First-principles data

Cs₂SnBr₆ [Fm3̄m, #225]
functional: HSE06@PBE
computed band-gap energy: 2.48 eV

Bi₂Te₂Se, 2D sheet, ε_biax = +1.5% in plane
functional: DFT-LDA
ionization potential: 5.66 eV